First-principles data

Calculations on the reaction HfCl4 → HfCl3* + Cl* at a full inhibitor layer of pivalic acid (bound by tBuCOOH → C5H9O2* + ½ H2; 3.4 per nm²), less one molecule per cell, on Cu(111) (clean surface) (simulation cell cross-section 1.48 nm²) with r²SCAN+rVV10 (remark: the inhibitors move aside, over an unknown barrier) yield a d_TS(Hf–Cl), reacting atoms of 3.59 Å, a d_TS(Hf–Cu), reacting atoms of 2.75 Å and a d_TS(Cl–Cu), reacting atoms of 3.31 Å. With optB86b-vdW, we obtain for a vertical heterostructure of one HfSe2 monolayer on one polar α-In2Se3-type In2S3 monolayer (1×1/1×1 stacking, polar layer strained to match, polarization pointing toward HfSe2 on its tetrahedral side) (remark: not checked against measurements) an E_v(HfSe2) − E_v(polar layer) of -0.228 eV, a HfSe2 VBM vs. vacuum below the polar layer of -7.120 eV, a conduction band offset of HfSe2 relative to the polar layer of -0.922 eV and an E_CB of HfSe2 on the vacuum scale (zero in the vacuum beneath the polar layer) of -6.640 eV.